| Formula | Space group | System | Method | Remark | Emission width at 0 K (hole capture at charge 0) [eV] |
|---|---|---|---|---|---|
| monoclinic hafnia | P21/c, #14 | H interstitial, net spin 0 μB at charge +1 and 1 μB at charge 0, in a metastable form at charge 0 | r²SCAN | one charge is never the lowest (negative U); one charge would lose its carrier to a band; the host also self-traps holes; such values missed their lab check | 0.52 |